First-principles data

We ran LDA on Cd substituting for Ga in Mg5GaSn in P4/mmm (1 in 8) (remark: doubtful: it includes the strain energy of another functional's geometry) and found that its substitution energy is 0.37 eV. When a Bi dopant on a Sb site (BiSb) in Au7AgIn2Sb2 in C2/m (1/4 substitution) is calculated with r2SCAN+SOC (remark: doubtful: it includes the strain energy of another functional's geometry), the substitution energy is 0.21 eV. We ran PBEsol on a Cd dopant on a Sn site (CdSn) in Cu2Sn in P4/nmm (1/8 substitution) (remark: doubtful) and found that its substitution energy is 0.51 eV. We ran optPBE-vdW on a Rh dopant on a Mo site (RhMo) in wolframite-type NiMoO4 in P2/c (1/8 substitution) (remark: not the ground state; doubtful: it includes the strain energy of another functional's geometry) and found that its substitution energy is 5.86 eV.